Simulation summary

compound & case & functional & remark & result \\
\hline
polar orthorhombic (Pca21) Hf0.5Zr0.5O2 with La on 3.12% of the cation sites, Ga on 3.12% of the cation sites and compensating vacancies on 1.56% of the O sites & stress-free, one quasi-random Hf15Zr15LaGaO63 cell & r2SCAN+rVV10 & - & effective coordination number of Ga 4.8; mean bond length of Ga 1.969 Å; effective coordination number of O 3.3; mean bond length of O 2.132 Å \\
scandium-doped GaN, rocksalt phase, doping level 58.3% of cation sites & zero stress, one Sc28Ga20N48 special quasirandom structure (SQS) & r2SCAN+rVV10 & - & effective coordination number of Ga 5.9; mean bond length of Ga 2.162 Å; effective coordination number of Sc 6.0; mean bond length of Sc 2.210 Å; effective coordination number of N 5.9; mean bond length of N 2.189 Å \\
rock-salt GaN with 6.25% of the cations replaced by Be and 2.08% of the N atoms removed for charge neutrality & zero stress, one Ga45Be3N47 special quasirandom structure (SQS) & r2SCAN+rVV10 & - & effective coordination number of Ga 5.7; mean bond length of Ga 2.091 Å; effective coordination number of Be 3.3; mean bond length of Be 1.738 Å; effective coordination number of N 5.4; mean bond length of N 2.062 Å \\
GaN, layered hexagonal, buckling suppressed by constraint, In dopant on 33.3% of cation sites & zero stress, one Ga32In16N48 special quasirandom structure (SQS) & r2SCAN+rVV10 & - & effective coordination number of Ga 3.5; mean bond length of Ga 1.953 Å; effective coordination number of In 4.2; mean bond length of In 2.160 Å; effective coordination number of N 3.5; mean bond length of N 2.002 Å \\
t-phase HfO2 (space group P42/nmc) with 12.5 cation% Ga and 12.5 cation% Ta & zero stress, one Hf24Ga4Ta4O64 special quasirandom structure (SQS) & r2SCAN+rVV10 & the tetragonal cell is distorted, and is tetragonal only on average & effective coordination number of Ga 4.5; mean bond length of Ga 1.913 Å; effective coordination number of Hf 6.2; mean bond length of Hf 2.111 Å; effective coordination number of Ta 5.6; mean bond length of Ta 1.987 Å \\
wurtzite GaN with Ca on 8.33% of the cation sites and Zr on 8.33% of the cation sites & (0001) film at +2% biaxial strain, one quasi-random Ga40Ca4Zr4N48 cell & r2SCAN+rVV10 & - & effective coordination number of Ga 3.9; mean bond length of Ga 1.971 Å; effective coordination number of Ca 4.0; mean bond length of Ca 2.291 Å; effective coordination number of Zr 4.1; mean bond length of Zr 2.091 Å \\
wurtzite GaN doped with 16.7% B on the cation sites & (0001) film, -3% biaxial strain, one Ga40B8N48 SQS & r2SCAN+rVV10 & - & effective coordination number of Ga 4.0; mean bond length of Ga 1.906 Å; effective coordination number of B 3.8; mean bond length of B 1.594 Å; effective coordination number of N 3.3; mean bond length of N 1.798 Å \\
magnesium- and tantalum-codoped wurtzite GaN, with 4.17% and 2.08% of cation sites occupied, respectively & zero stress, one Ga45Mg2TaN48 special quasirandom structure (SQS) & r2SCAN+rVV10 & - & effective coordination number of Ga 4.0; mean bond length of Ga 1.945 Å; effective coordination number of Mg 4.0; mean bond length of Mg 2.039 Å; effective coordination number of Ta 4.0; mean bond length of Ta 1.946 Å \\
monoclinic (P21/c) Hf0.5Zr0.5O2 with Y on 3.12% and Ga on 3.12% of cation sites and compensating vacancies on 1.56% of O sites & zero stress, one Hf15Zr15YGaO63 special quasirandom structure (SQS) & r2SCAN+rVV10 & - & effective coordination number of Ga 4.6; mean bond length of Ga 1.963 Å; effective coordination number of O 3.4; mean bond length of O 2.129 Å \\
GaN, layered hexagonal, buckling suppressed by constraint, Gd dopant on 16.7% of cation sites & εxx = εyy = +1% referred to the wurtzite phase's (0001) plane, one SQS realization, Ga40Gd8N48 & r2SCAN+rVV10 & - & effective coordination number of Ga 3.2; mean bond length of Ga 1.887 Å; effective coordination number of Gd 4.2; mean bond length of Gd 2.232 Å; effective coordination number of N 2.9; mean bond length of N 1.901 Å \\
perovskite LaGaO3 & stress-free, space group Pnma & r2SCAN+rVV10 & not checked against measurements & effective coordination number of Ga 6; largest displacement of Ga from its ideal site 0.00 Å; largest displacement of O from its ideal site 0.39 Å \\
monoclinic (P21/c) Hf0.5Zr0.5O2 with Y on 6.25% and Ga on 6.25% of cation sites and compensating vacancies on 3.12% of O sites & zero stress, one Hf14Zr14Y2Ga2O62 special quasirandom structure (SQS) & r2SCAN+rVV10 & - & effective coordination number of Ga 4.8; mean bond length of Ga 1.973 Å; effective coordination number of O 3.3; mean bond length of O 2.124 Å \\
planar-constrained hexagonal h-GaN with 25% of the cations replaced by Zn and 25% by Ti & zero stress, one Ga24Zn12Ti12N48 special quasirandom structure (SQS) & r2SCAN+rVV10 & - & effective coordination number of Ga 4.0; mean bond length of Ga 1.972 Å; effective coordination number of Zn 4.0; mean bond length of Zn 2.052 Å; effective coordination number of Ti 4.1; mean bond length of Ti 1.964 Å \\
magnesium- and zirconium-codoped wurtzite GaN, with 16.7% and 16.7% of cation sites occupied, respectively & zero stress, one Ga32Mg8Zr8N48 special quasirandom structure (SQS) & r2SCAN+rVV10 & - & effective coordination number of Ga 3.9; mean bond length of Ga 1.956 Å; effective coordination number of Mg 4.0; mean bond length of Mg 2.064 Å; effective coordination number of Zr 3.9; mean bond length of Zr 2.064 Å \\
P21/c monoclinic Hf0.5Zr0.5O2 with cation-site Ga (6.25%) and anion-site F (3.12%) & zero stress, one Hf15Zr15Ga2O62F2 special quasirandom structure (SQS) & r2SCAN+rVV10 & - & effective coordination number of Ga 5.5; mean bond length of Ga 1.996 Å; effective coordination number of Hf 6.7; mean bond length of Hf 2.123 Å; effective coordination number of Zr 6.6; mean bond length of Zr 2.135 Å \\
GaN (wurtzite) & unstrained & r2SCAN+rVV10 & - & effective coordination number of Ga 4.0; mean bond length of Ga 1.944 Å; effective coordination number of N 4.0; mean bond length of N 1.944 Å \\
rock-salt GaN co-doped with 16.7 at.% Mg and 16.7 at.% Si (cation basis) & zero stress, one Ga32Mg8Si8N48 special quasirandom structure (SQS) & r2SCAN+rVV10 & - & effective coordination number of Ga 5.7; mean bond length of Ga 2.090 Å; effective coordination number of Si 5.7; mean bond length of Si 1.928 Å; effective coordination number of Mg 5.9; mean bond length of Mg 2.162 Å \\
zinc blende GaN doped with 16.7% La on the cation sites & zero stress, one Ga40La8N48 special quasirandom structure (SQS) & r2SCAN+rVV10 & - & effective coordination number of Ga 4.0; mean bond length of Ga 1.965 Å; effective coordination number of La 4.0; mean bond length of La 2.343 Å; effective coordination number of N 3.6; mean bond length of N 1.978 Å \\
Ga-doped tetragonal (P42/nmc) Hf0.5Zr0.5O2 with Ga on 12.5% of cation sites and compensating vacancies on 3.12% of O sites & in-plane cell vectors of the polar phase's (001) plane scaled by 0% biaxial strain, own orientation of lowest energy, one special quasi-random Hf14Zr14Ga4O62 cell & r2SCAN+rVV10 & the tetragonal cell is distorted, and is tetragonal only on average & effective coordination number of Ga 4.2; mean bond length of Ga 1.896 Å; effective coordination number of Hf 6.4; mean bond length of Hf 2.123 Å; effective coordination number of Zr 6.6; mean bond length of Zr 2.148 Å \\
GaN, layered hexagonal, buckling suppressed by constraint, Sc dopant on 50% of cation sites & εxx = εyy = -3% referred to the wurtzite phase's (0001) plane, one SQS realization, Ga24Sc24N48 & r2SCAN+rVV10 & - & effective coordination number of Ga 3.1; mean bond length of Ga 1.841 Å; effective coordination number of Sc 3.8; mean bond length of Sc 2.021 Å; effective coordination number of N 3.2; mean bond length of N 1.912 Å \\
GaN, layered hexagonal, buckling suppressed by constraint, Nd dopant on 4.17% of cation sites & zero stress, one Ga46Nd2N48 special quasirandom structure (SQS) & r2SCAN+rVV10 & - & effective coordination number of Ga 3.5; mean bond length of Ga 1.943 Å; effective coordination number of Nd 4.4; mean bond length of Nd 2.278 Å; effective coordination number of N 3.4; mean bond length of N 1.945 Å \\
lithium- and silicon-codoped wurtzite GaN, with 4.17% and 8.33% of cation sites occupied, respectively & zero stress, one Ga42Si4Li2N48 special quasirandom structure (SQS) & r2SCAN+rVV10 & - & effective coordination number of Ga 3.9; mean bond length of Ga 1.939 Å; effective coordination number of Si 4.0; mean bond length of Si 1.773 Å; effective coordination number of Li 3.8; mean bond length of Li 1.996 Å \\
wurtzite GaN with Ca on 8.33% of the cation sites and Si on 8.33% of the cation sites & (0001) film at -2% biaxial strain, one quasi-random Ga40Ca4Si4N48 cell & r2SCAN+rVV10 & - & effective coordination number of Ga 3.9; mean bond length of Ga 1.927 Å; effective coordination number of Ca 4.0; mean bond length of Ca 2.213 Å; effective coordination number of Si 3.9; mean bond length of Si 1.776 Å \\
wurtzite GaN doped with 16.7% Er on the cation sites & zero stress, one Ga40Er8N48 special quasirandom structure (SQS) & r2SCAN+rVV10 & - & effective coordination number of Ga 4.0; mean bond length of Ga 1.958 Å; effective coordination number of Er 4.0; mean bond length of Er 2.195 Å; effective coordination number of N 3.8; mean bond length of N 1.977 Å \\
layered hexagonal (held flat) Ga0.75Sc0.25N with Lu on 4.17% of the cation sites & stress-free, one quasi-random Ga34Sc12Lu2N48 cell & r2SCAN+rVV10 & - & effective coordination number of Ga 3.9; mean bond length of Ga 1.991 Å; effective coordination number of Sc 4.6; mean bond length of Sc 2.123 Å; effective coordination number of Lu 4.7; mean bond length of Lu 2.188 Å \\
wurtzite Ga0.75Sc0.25N doped with 16.7% Lu on the cation sites & zero stress, one Ga28Sc12Lu8N48 special quasirandom structure (SQS) & r2SCAN+rVV10 & - & effective coordination number of Ga 4.0; mean bond length of Ga 1.967 Å; effective coordination number of Lu 4.0; mean bond length of Lu 2.164 Å; effective coordination number of Sc 4.0; mean bond length of Sc 2.091 Å \\
layered hexagonal (held flat) GaN with Mg on 25% of the cation sites and Ta on 12.5% of the cation sites & stress-free, one quasi-random Ga30Mg12Ta6N48 cell & r2SCAN+rVV10 & - & effective coordination number of Ga 4.1; mean bond length of Ga 1.991 Å; effective coordination number of Ta 4.4; mean bond length of Ta 2.002 Å; effective coordination number of Mg 4.5; mean bond length of Mg 2.098 Å \\
Ga0.75Sc0.25N, layered hexagonal, buckling suppressed by constraint, Lu dopant on 2.08% of cation sites & zero stress, one Ga35Sc12LuN48 special quasirandom structure (SQS) & r2SCAN+rVV10 & - & effective coordination number of Ga 3.9; mean bond length of Ga 1.989 Å; effective coordination number of Sc 4.6; mean bond length of Sc 2.120 Å; effective coordination number of Lu 4.7; mean bond length of Lu 2.180 Å \\
GaN, layered hexagonal, buckling suppressed by constraint, Sc dopant on 41.7% of cation sites & εxx = εyy = 0% referred to the wurtzite phase's (0001) plane, one SQS realization, Ga28Sc20N48 & r2SCAN+rVV10 & - & effective coordination number of Ga 3.2; mean bond length of Ga 1.884 Å; effective coordination number of Sc 4.1; mean bond length of Sc 2.053 Å; effective coordination number of N 3.4; mean bond length of N 1.942 Å \\
rock-salt GaN with 12.5% of the cations replaced by Be and 4.17% of the N atoms removed for charge neutrality & zero stress, one Ga42Be6N46 special quasirandom structure (SQS) & r2SCAN+rVV10 & - & effective coordination number of Ga 5.3; mean bond length of Ga 2.073 Å; effective coordination number of Be 3.1; mean bond length of Be 1.715 Å; effective coordination number of N 4.8; mean bond length of N 2.010 Å \\
rock-salt GaN with 12.5% of the cations replaced by Mg and 4.17% of the N atoms removed for charge neutrality & zero stress, one Ga42Mg6N46 special quasirandom structure (SQS) & r2SCAN+rVV10 & - & effective coordination number of Ga 5.5; mean bond length of Ga 2.086 Å; effective coordination number of Mg 5.8; mean bond length of Mg 2.193 Å; effective coordination number of N 5.7; mean bond length of N 2.095 Å \\
calcium- and titanium-codoped wurtzite GaN, with 16.7% and 16.7% of cation sites occupied, respectively & zero stress, one Ga32Ca8Ti8N48 special quasirandom structure (SQS) & r2SCAN+rVV10 & - & effective coordination number of Ga 3.9; mean bond length of Ga 1.955 Å; effective coordination number of Ca 4.0; mean bond length of Ca 2.278 Å; effective coordination number of Ti 3.9; mean bond length of Ti 1.926 Å \\